Simulation summary

Ca3Mn2O7 (space group Cmc21), Re substituting for Mn, 1 in 8 by r2SCAN meta-GGA (remark: not the ground state; doubtful) -> substitutional energy 0.97 eV
In₇As₅Sb₂ (space group C2/m), substitutional tin on the antimony site, substituted fraction x = 1/4 by rev-vdW-DF2 (remark: doubtful: it includes the strain energy of another functional's geometry) -> substitutional energy 0.14 eV